Calculated properties

elementary step SiH2F* + * → SiH2* + F* on Mo3Si(110) with Si termination; harmonic transition-state theory on RPBE//rev-vdW-DF2; log₁₀ of the forward rate constant kf (s⁻¹) at 200 °C: 8.1; log₁₀ of the forward rate constant kf (s⁻¹) at 300 °C: 8.8; log₁₀ of the forward rate constant kf (s⁻¹) at 400 °C: 9.4; base-10 logarithm of the per-site reverse rate constant in s⁻¹ at 300 °C and unit coverages: 8.9
reaction Mo(N(CH3)2)4* + O* → Mo(CH3NCH2)(N(CH3)2)3* + OH* on Mo(110) precovered with 9.1 O per nm², surface cell area 1.75 nm²; harmonic transition-state theory on rev-vdW-DF2 (remark: this method missed its lab check on clean surfaces' barriers; may be too fast, as any rise to the separated fragments isn't counted); log10 of the forward rate constant in s⁻¹ at 200 °C, per site at unit coverages: 1.6; log10 of the forward rate constant in s⁻¹ at 300 °C, per site at unit coverages: 3.5; log10 of the forward rate constant in s⁻¹ at 400 °C, per site at unit coverages: 4.9